{"formula": "Cs8H3Br4Cl", "sg": "R-3m", "xc": "r²SCAN+rVV10", "average electron effective mass [mₑ]": 0.64}
{"formula": "RhCuGa6", "sg": "Cmmm", "xc": "r2SCAN", "Fermi-level density of states [per eV per atom]": 0.39}
{"formula": "Sc8SbAs3Te4", "sg": "R-3m", "xc": "r2SCAN", "shear modulus μ [GPa]": 48.3, "tensile modulus [GPa]": 119, "negative ratio of transverse to axial strain": 0.23, "ρ_calc [g cm⁻³]": 5.34, "bulk modulus (K) [GPa]": 74.7, "Ranganathan–Ostoja-Starzewski anisotropy index": 0.50}
{"formula": "La2MgAu3Sn4", "sg": "P-4m2", "xc": "r2SCAN", "ωp [eV]": 3.71, "vF,rms [×10⁵ m/s]": 6.58, "figure of merit ρ0λ [×10⁻¹⁶ Ω m²]": 26.0, "ħω_p,min [eV]": 1.73, "largest intraband plasma frequency [eV]": 4.38, "ρ0λ along the best axis [×10⁻¹⁶ Ω m²]": 19.1}
{"formula": "ordered Ti3In0.25Ga0.75", "sg": "Pmmm", "xc": "r2SCAN", "number of 4s electrons per gallium atom in filled states": 1.2, "gallium 4s band centre (filled states only, Fermi level at zero) [eV]": -6.97, "number of 4p electrons per gallium atom in filled states": 2.8, "gallium 4p band centre (filled states only, Fermi level at zero) [eV]": -2.50}
{"formula": "WPd2Au", "sg": "R-3m", "xc": "r2SCAN", "theoretical band gap including spin-orbit coupling [eV]": 0.00}
{"formula": "ZrIr", "sg": "Cmcm", "xc": "r2SCAN", "Fermi-level density of states [per eV per atom]": 0.33}
{"formula": "WRh5", "sg": "Cmmm", "xc": "r2SCAN", "intensity reflection coefficient at 450 nm [%]": 70, "intensity reflection coefficient at 550 nm [%]": 72, "intensity reflection coefficient at 633 nm [%]": 72, "intensity reflection coefficient at 650 nm [%]": 72}